Computed values

Calculations on rock salt BaTe (biaxial ε∥ = +1%, (110) plane) with GW (G0W0 from PBE) yield a calculated lowest direct bandgap of 2.851 eV.